Computed values

At the DFT-r2SCAN level, the (01-12) surface of Fe3Co4Ge2 (P-3m1) shows a surface energy σ of 2.12 J/m².
According to DFT-r2SCAN, the (201̄) face of Cu1 Ge1 P3 Si1 (Cm) has a surface energy σ of 0.83 J/m².
According to DFT-r2SCAN, the (100) face of Cu1 Rh2 Zr1 (P4/mmm) has a surface energy σ of 2.17 J/m².
According to r²SCAN+rVV10, the (0001) face of Ga2 Mg2 S3 Te2 (P3̄m1) has a surface energy σ of 0.13 J/m².
According to r²SCAN+rVV10, the (210) face of As4 Ge1 Sr4 (P4̄3n) (remark: may be polar) has a surface energy σ of 0.84 J/m².
According to DFT-r2SCAN, the (112̄0) face of Pd1 Y2 Zn16 (R3m) has a surface energy σ of 1.28 J/m².
At the DFT-r2SCAN level, the (112) face of O9 Pr3 Re2 (P1̄) shows a surface energy σ of 1.17 J/m².
At the r²SCAN+rVV10 level, the (101̄0) face of Ag1 Sn3 Ti5 (P6₃/mcm) shows a surface energy σ of 1.54 J/m².
At the DFT-r2SCAN level, the (104) face of Au1 In3 Zr4 (P4/mmm) shows a surface energy σ of 1.41 J/m².
At the r²SCAN+rVV10 level, the (010) surface of InAl2Sb3 (Cc) shows a surface energy σ of 0.66 J/m².
According to DFT-r2SCAN, the (230) face of Cd3 Hg1 O4 (Pmn2₁) (remark: perhaps lowered by a distortion) has a surface energy σ of 0.78 J/m².
At the DFT-r2SCAN level, the (110) surface of Fe2MoAl (Fm-3m) shows a surface energy σ of 2.27 J/m².